Crystal & Method & Remark & Result \\
\hline
amorphous SiN$_{1.083}$ (2.686 g/cc) & r²SCAN+rVV10 & a learned potential made the glass; this method failed its lab check; its conductivities tend to be low & Allen-Feldman thermal conductivity (100 K) 0.471 W/(m K); Allen-Feldman thermal conductivity (150 K) 0.746 W/(m K); Allen-Feldman thermal conductivity (200 K) 0.952 W/(m K); Allen-Feldman thermal conductivity (250 K) 1.10 W/(m K); Allen-Feldman thermal conductivity (400 K) 1.36 W/(m K); Allen-Feldman thermal conductivity (500 K) 1.44 W/(m K) \\
amorphous Sn–Ga–In–O (14.5 at.% Sn, 13.7 at.% Ga, 8.9 at.% In and 62.9 at.% O) & r²SCAN+rVV10 & a learned potential made the glass; this method failed its lab check; its conductivities tend to be low & Allen-Feldman thermal conductivity (100 K) 0.457 W/(m K); Allen-Feldman thermal conductivity (150 K) 0.611 W/(m K); Allen-Feldman thermal conductivity (200 K) 0.718 W/(m K); Allen-Feldman thermal conductivity (250 K) 0.792 W/(m K); Allen-Feldman thermal conductivity (400 K) 0.909 W/(m K); Allen-Feldman thermal conductivity (500 K) 0.944 W/(m K) \\
amorphous Si–La–Al–O (21.4 at.% Si, 8.6 at.% La, 5.7 at.% Al and 64.3 at.% O) & r²SCAN+rVV10 & a learned potential made the glass; this method failed its lab check; its conductivities tend to be low & Allen-Feldman thermal conductivity (600 K) 0.874 W/(m K) \\
amorphous GaGeSe (atomic ratio Ga:Ge:Se = 12:24:64) & r²SCAN+rVV10 & a learned potential made the glass; this method failed its lab check; its conductivities tend to be low & Allen-Feldman thermal conductivity (600 K) 0.179 W/(m K) \\
amorphous Hf–Zr–Mg–O (22.2 at.% Hf, 8.3 at.% Zr, 4.2 at.% Mg and 65.3 at.% O) & r²SCAN+rVV10 & a learned potential made the glass; this method failed its lab check; its conductivities tend to be low & Allen-Feldman thermal conductivity (100 K) 0.411 W/(m K); Allen-Feldman thermal conductivity (150 K) 0.581 W/(m K); Allen-Feldman thermal conductivity (200 K) 0.711 W/(m K); Allen-Feldman thermal conductivity (250 K) 0.804 W/(m K); Allen-Feldman thermal conductivity (400 K) 0.954 W/(m K); Allen-Feldman thermal conductivity (500 K) 0.999 W/(m K) \\
amorphous Al–Hf–Zr–Si–O (23.5 at.% Al, 6 at.% Hf, 6 at.% Zr, 1.9 at.% Si and 62.8 at.% O) & r²SCAN+rVV10 & a learned potential made the glass; this method failed its lab check; its conductivities tend to be low & Allen-Feldman thermal conductivity (100 K) 0.429 W/(m K); Allen-Feldman thermal conductivity (150 K) 0.653 W/(m K); Allen-Feldman thermal conductivity (200 K) 0.827 W/(m K); Allen-Feldman thermal conductivity (250 K) 0.958 W/(m K); Allen-Feldman thermal conductivity (400 K) 1.18 W/(m K); Allen-Feldman thermal conductivity (500 K) 1.25 W/(m K) \\
amorphous GeSbTeS (atomic ratio Ge:Sb:Te:S = 20:7:23:50) & r²SCAN+rVV10 & a learned potential made the glass; this method failed its lab check; its conductivities tend to be low & Allen-Feldman thermal conductivity (600 K) 0.158 W/(m K) \\
amorphous Hf–Al–La–O (30.5 at.% Hf, 1.7 at.% Al, 1.7 at.% La and 66.1 at.% O) & r²SCAN+rVV10 & a learned potential made the glass; this method failed its lab check; its conductivities tend to be low & Allen-Feldman thermal conductivity (600 K) 0.999 W/(m K) \\
amorphous Sn–Zn–Al–Ga–O (16.3 at.% Sn, 10.5 at.% Zn, 9.7 at.% Al, 2.3 at.% Ga and 61.2 at.% O) & r²SCAN+rVV10 & a learned potential made the glass; this method failed its lab check; its conductivities tend to be low & Allen-Feldman thermal conductivity (600 K) 0.941 W/(m K) \\
amorphous Hf–Zr–Nb–O (22.9 at.% Hf, 6.2 at.% Zr, 3.6 at.% Nb and 67.3 at.% O) & r²SCAN+rVV10 & a learned potential made the glass; this method failed its lab check; its conductivities tend to be low & Allen-Feldman thermal conductivity (600 K) 1.06 W/(m K) \\
amorphous Ta–Ti–Nb–Si–O (16 at.% Ta, 8.4 at.% Ti, 3.3 at.% Nb, 2.4 at.% Si and 69.9 at.% O) & r²SCAN+rVV10 & a learned potential made the glass; this method failed its lab check; its conductivities tend to be low & Allen-Feldman thermal conductivity (600 K) 0.923 W/(m K) \\
amorphous Al56Zr39Ti5 oxide & r²SCAN+rVV10 & a learned potential made the glass; this method failed its lab check; its conductivities tend to be low & Allen-Feldman thermal conductivity (600 K) 1.37 W/(m K) \\
amorphous Ge42Sb27Te31 & r²SCAN+rVV10 & a learned potential made the glass; this method failed its lab check; its conductivities tend to be low & Allen-Feldman thermal conductivity (100 K) 0.156 W/(m K); Allen-Feldman thermal conductivity (150 K) 0.164 W/(m K); Allen-Feldman thermal conductivity (200 K) 0.167 W/(m K); Allen-Feldman thermal conductivity (250 K) 0.168 W/(m K); Allen-Feldman thermal conductivity (400 K) 0.170 W/(m K); Allen-Feldman thermal conductivity (500 K) 0.170 W/(m K) \\
amorphous In–Sn–Zn–Si–O (20.8 at.% In, 9.3 at.% Sn, 5.4 at.% Zn, 3.1 at.% Si and 61.4 at.% O) & r²SCAN+rVV10 & a learned potential made the glass; this method failed its lab check; its conductivities tend to be low & Allen-Feldman thermal conductivity (100 K) 0.418 W/(m K); Allen-Feldman thermal conductivity (150 K) 0.546 W/(m K); Allen-Feldman thermal conductivity (200 K) 0.632 W/(m K); Allen-Feldman thermal conductivity (250 K) 0.691 W/(m K); Allen-Feldman thermal conductivity (400 K) 0.781 W/(m K); Allen-Feldman thermal conductivity (500 K) 0.807 W/(m K) \\
amorphous GeTeSe (atomic ratio Ge:Te:Se = 20:58:22) & r²SCAN+rVV10 & a learned potential made the glass; this method failed its lab check; its conductivities tend to be low & Allen-Feldman thermal conductivity (100 K) 0.116 W/(m K); Allen-Feldman thermal conductivity (150 K) 0.120 W/(m K); Allen-Feldman thermal conductivity (200 K) 0.122 W/(m K); Allen-Feldman thermal conductivity (250 K) 0.123 W/(m K); Allen-Feldman thermal conductivity (400 K) 0.123 W/(m K); Allen-Feldman thermal conductivity (500 K) 0.124 W/(m K) \\
amorphous Al–Ti–O (19.8 at.% Al, 16.8 at.% Ti and 63.4 at.% O) & r²SCAN+rVV10 & a learned potential made the glass; this method failed its lab check; its conductivities tend to be low & Allen-Feldman thermal conductivity (100 K) 0.536 W/(m K); Allen-Feldman thermal conductivity (150 K) 0.830 W/(m K); Allen-Feldman thermal conductivity (200 K) 1.05 W/(m K); Allen-Feldman thermal conductivity (250 K) 1.22 W/(m K); Allen-Feldman thermal conductivity (400 K) 1.49 W/(m K); Allen-Feldman thermal conductivity (500 K) 1.58 W/(m K) \\